naphthalene (C10H8) (at p = 1 GPa) was studied in rVV10, where its hole effective mass (harmonic mean over directions) equals 2.067 m0.